First-principles data

r²SCAN-D4/SMD//B3LYP-D4 run on [B(OH)₄]⁻ + HF → [BF(OH)₃]⁻ + H₂O (in water), 1 molar in pure water, molecules treated as undissociated, explicit solvent omitted (remark: ωB97M-V favors borates' fluorination far too much, to judge by measurements; the continuum hydrates HF too weakly) finished: reaction free energy at 25 °C = -58.1 kJ mol⁻¹
LAK ΔSCF on r²SCAN geometries run on amorphous oxide of In and Zn in the atomic ratio 1:2, O atom (of those within 4 Å) whose 1s level changes most at an O vacancy (charge +2) (remark: not checked against measurements; a learned potential made the glass; without the cell's charged background, about 0.2 eV higher per unit of positive charge; some sites aren't minima in HSE06; some sites include a lasting rearrangement of the glass) finished: O 1s BE shift vs. the defect-free film's O mean (average of 8 sites) = 0.39 eV, minimum ΔEB(O 1s) over 8 sites, referenced to the mean for O in the defect-free film = 0.10 eV, O 1s chemical shift with respect to the average O 1s binding energy in the defect-free film, highest of 8 sites = 0.56 eV